Computed values

DFT-HSE06 run on La₃Au₃Sb₄ in I-43d, Bi(Sb), 1 in every 16 substituted finished: substitutional energy = 0.37 eV